{"formula": "bare WC(0001), ending in W", "case": "ordered monolayer of the carboxylic acid C7H6O2 (R-COOH → RCOO* + ½ H2, R = phenyl), packing density 3.9 molecules/nm², 2 per supercell", "xc": "rev-vdW-DF2", "remark": "this kind of calculation missed its lab check; such changes were mostly too negative; a carboxylate has bent over, and binds through its carbon too; a ring has leant over, and binds through its carbons", "ΔΦ [eV]": -1.43}
{"formula": "unpassivated (110) face of rutile-structured TiO₂", "case": "ordered monolayer of the sulfonic acid C6H6O3S (R-SO3H → RSO3* + H*, R = phenyl, H* on a surface anion), packing density 2.61 molecules/nm², 1 per supercell", "xc": "BEEF-vdW on rev-vdW-DF2 geometries", "remark": "this kind of calculation missed its lab check; sensitive to the slab's thickness; such changes were mostly too negative", "change in work function after coating, taken as the vacuum-level step with band bending neglected [eV]": -1.10}
{"formula": "bare Al(111)", "case": "ordered monolayer of the phosphonic acid C6H6F9O3P (R-PO(OH)2 → RPO3H* + ½ H2, R = 1H,1H,2H,2H-perfluorohexyl), 2.9 molecules per nm², 1 per cell", "xc": "optB88-vdW on rev-vdW-DF2 geometries", "remark": "this kind of calculation missed its lab check; such changes were mostly too negative; noisy by about 0.05 eV; a thicker slab binds a little more weakly", "ΔΦ [eV]": -0.36}
{"formula": "clean NiAl(110) surface", "case": "ordered monolayer of the sulfonic acid C6H6O3S (R-SO3H → RSO3* + ½ H2, R = phenyl), packing density 3.46 molecules/nm², 2 per supercell", "xc": "BEEF-vdW on rev-vdW-DF2 geometries", "remark": "this kind of calculation missed its lab check; such changes were mostly too negative", "ΔΦ [eV]": -1.20}